## Mn3Co4Ge2 (space group P-3m1, trigonal)
LDA results
DOS within ~0.2 eV of EF: 0.675 states/eV per atom
spin polarization ratio near the Fermi energy: 9.27 %
largest local magnetic moment (spin contribution): 2.884 Bohr magnetons

## Pt2PdSi (space group Fmmm, orthorhombic), in the unit cell of Pt2PdAl
BLYP results
DOS within ~0.2 eV of EF: 0.250 states/eV per atom

## Ti4WCu3 (space group P4/mmm, tetragonal), in the unit cell of Ti4WZn3
TPSS results
DOS within ~0.2 eV of EF: 0.917 states/eV per atom
spin polarization ratio near the Fermi energy: -1.86 %
largest local magnetic moment (spin contribution): 0.707 Bohr magnetons

## MoPt2 (space group I4/mmm), on the lattice of TaPt2
GAM results
remark: doubtful: the average over energy may be far from the value at the Fermi level itself, and can even change the other way
DOS within ~0.2 eV of EF: 0.981 states/eV per atom

## YCoGa2 (space group Cmcm)
SG4 results
DOS within ~0.2 eV of EF: 0.818 states/eV per atom

## CaAuRuSi2 (space group I-4m2, tetragonal)
rSCAN results
DOS within ~0.2 eV of EF: 0.475 states/eV per atom

## Ti2TaZrN4 (space group I4/mmm, tetragonal)
BLYP results
DOS within ~0.2 eV of EF: 0.475 states/eV per atom

## Na4Zn (space group I4/mmm)
MS-PBEl results
remark: doubtful
DOS within ~0.2 eV of EF: 0.455 states/eV per atom

## HfScCu (space group P4/nmm)
PBEsol results
DOS within ~0.2 eV of EF: 1.246 states/eV per atom
modulus of rigidity (Hill average): 43.43 GPa
Hill Young's modulus EH: 113.3 GPa
elastic stiffness coefficient c11: 156.2 GPa
elastic stiffness coefficient c12: 52.21 GPa
elastic stiffness coefficient c13: 78.23 GPa

## 1T-TaSe2
r2SCAN+rVV10 results
DOS within ~0.2 eV of EF: 0.512 states/eV per atom
average band velocity magnitude at EF: 5.284 10⁵ m/s

## MnTe (space group F-43m)
TM results
DOS within ~0.2 eV of EF: 0.351 states/eV per atom
average band velocity magnitude at EF: 1.678 10⁵ m/s
spin polarization ratio near the Fermi energy: -66.71 %
largest local magnetic moment (spin contribution): 4.368 Bohr magnetons
measured: MnTe (NiAs type, P63/mmc): ordered moment 5 μB (for Mn)

## Ba2PdLi (space group R3m, rhombohedral)
r2SCAN results
DOS within ~0.2 eV of EF: 0.953 states/eV per atom
average band velocity magnitude at EF: 2.955 10⁵ m/s

## HfAu2 (space group I4/mmm, tetragonal)
PBEsol results
DOS within ~0.2 eV of EF: 0.482 states/eV per atom
average band velocity magnitude at EF: 3.018 10⁵ m/s

## VGe2 (space group P6222)
PBEsol results
DOS within ~0.2 eV of EF: 0.625 states/eV per atom

## LuIr4Au (space group F-43m, cubic)
mBEEF results
DOS within ~0.2 eV of EF: 1.043 states/eV per atom

## Mo2SiGe (space group Amm2, orthorhombic)
PBEsol+SOC results
DOS within ~0.2 eV of EF: 0.581 states/eV per atom

## ScNbAs (space group P4/nmm)
r2SCAN results
DOS within ~0.2 eV of EF: 0.531 states/eV per atom
direction-averaged Drude plasma frequency: 3.823 eV
Drude ħω_p (ab-plane component): 4.291 eV
Drude plasma frequency for light polarized along c: 2.648 eV
product of resistivity and electron mean free path, averaged over directions: 17.15 10⁻¹⁶ Ω m²
resistivity–mean free path product in the basal plane: 14.13 10⁻¹⁶ Ω m²

## YRu2AlSi (space group I4mm, tetragonal)
HSE06 results
DOS within ~0.2 eV of EF: 0.182 states/eV per atom

## TaSi (space group I41md, tetragonal)
LDA results
DOS within ~0.2 eV of EF: 0.813 states/eV per atom
average band velocity magnitude at EF: 2.473 10⁵ m/s

## MoAlB MAB phase
optPBE-vdW results
DOS within ~0.2 eV of EF: 0.237 states/eV per atom

## HfInTe2 (space group R-3m, rhombohedral)
LDA results
DOS within ~0.2 eV of EF: 0.588 states/eV per atom
average band velocity magnitude at EF: 5.193 10⁵ m/s

## Na2NiZnO4 (space group P2/m, monoclinic), uniaxial [100] strain of -2.4%
vdW-DF-C09 results
DOS within ~0.2 eV of EF: 0.349 states/eV per atom

## BaPt2Cu3 (space group P6/mmm)
r2SCAN results
DOS within ~0.2 eV of EF: 0.284 states/eV per atom
direction-averaged Drude plasma frequency: 4.639 eV
Drude ħω_p (ab-plane component): 4.122 eV
Drude plasma frequency for light polarized along c: 5.530 eV
product of resistivity and electron mean free path, averaged over directions: 18.05 10⁻¹⁶ Ω m²
resistivity–mean free path product in the basal plane: 21.47 10⁻¹⁶ Ω m²

## MnP-type NiSi (space group Pnma), +2% biaxial strain in the (100) plane, other dimensions held
LDA results
remark: doubtful
DOS within ~0.2 eV of EF: 0.251 states/eV per atom